First-principles data

1. Tb3YS6 (R-3): r²SCAN+rVV10 in-plane electron effective mass m*ab 2.5 m_0, conduction-band effective mass along c 0.92 m_0
2. Na3Pb2US6 (C2/m): r²SCAN electron m* (∥ a) 14 m_0, b-axis electron effective mass 24 m_0
3. C34H28CoN4O10 (P-1): r²SCAN+rVV10 b-axis electron effective mass 2.2 m_0
4. Ca10(PO4)6Te (P-3): r²SCAN in-plane electron effective mass m*ab 1.9 m_0, conduction-band effective mass along c 0.51 m_0
5. trigonal GdH3: r²SCAN in-plane electron effective mass m*ab 0.47 m_0, conduction-band effective mass along c 0.55 m_0
6. NaLiTb2Se4 (Imma): r²SCAN b-axis electron effective mass 0.46 m_0, electron m* (∥ a) 0.47 m_0, conduction-band effective mass along c 0.47 m_0
7. Eu3WO6(BO3) (P6_3): r²SCAN conduction-band effective mass along c 17 m_0
8. Rb2AuSbS4 (Pbcm): r²SCAN+rVV10 conduction-band effective mass along c 0.30 m_0, b-axis electron effective mass 1.1 m_0, electron m* (∥ a) 1.6 m_0
9. CuIn5Se4S4 (P-42m): r²SCAN+rVV10 in-plane electron effective mass m*ab 0.15 m_0, conduction-band effective mass along c 0.16 m_0
10. Ba7CaIr2O12 (R32): r²SCAN in-plane electron effective mass m*ab 4.7 m_0, conduction-band effective mass along c 6.6 m_0
11. Na3Np3HfS8 (R-3m): r²SCAN in-plane electron effective mass m*ab 0.31 m_0, conduction-band effective mass along c 1.8 m_0
12. SrScAsO (Pmc2_1): r²SCAN conduction-band effective mass along c 0.72 m_0, electron m* (∥ a) 2.7 m_0, b-axis electron effective mass 3.5 m_0
13. Rh2O3(III): r²SCAN b-axis electron effective mass 0.94 m_0, electron m* (∥ a) 1.8 m_0, conduction-band effective mass along c 4.5 m_0
14. Mg30MnSnO32 (P4/mmm): r²SCAN+U in-plane electron effective mass m*ab 0.64 m_0, conduction-band effective mass along c 0.57 m_0
15. RbClO4 (Pnma): r²SCAN conduction-band effective mass along c 0.57 m_0, b-axis electron effective mass 0.57 m_0, electron m* (∥ a) 0.59 m_0
16. Li2GaAlS4 (I-4): r²SCAN in-plane electron effective mass m*ab 0.47 m_0, conduction-band effective mass along c 0.59 m_0
17. Na2InCl5 (Cmcm): r²SCAN+rVV10 electron m* (∥ a) 0.58 m_0, conduction-band effective mass along c 0.60 m_0, b-axis electron effective mass 0.98 m_0
18. Mg2CdZnS4 (I-42m): r²SCAN in-plane electron effective mass m*ab 0.24 m_0, conduction-band effective mass along c 0.26 m_0
19. AgMg5O6 (C2/m): r²SCAN b-axis electron effective mass 2.5 m_0, conduction-band effective mass at 3° from [101] 5.0 m_0
20. C7H14Cl2O3 (Pmn2_1): r²SCAN+rVV10 conduction-band effective mass along c 2.4 m_0, electron m* (∥ a) 7.3 m_0
21. K3Na2I5 (Immm): r²SCAN+rVV10 electron m* (∥ a) 0.32 m_0, conduction-band effective mass along c 0.32 m_0, b-axis electron effective mass 0.33 m_0
22. KCdZnCl5 (C2/c): r²SCAN+rVV10 electron effective mass in a direction tilted 9 degrees from the c axis 0.44 m_0, b-axis electron effective mass 0.46 m_0, electron effective mass m* along a direction tilted 9° from the reciprocal axis a* 0.51 m_0
23. Np3Se5 (Pnma): r²SCAN b-axis electron effective mass 5.2 m_0, electron m* (∥ a) 42 m_0
24. InSb2O4Br (P4/mmm): r²SCAN in-plane electron effective mass m*ab 0.23 m_0, conduction-band effective mass along c 0.40 m_0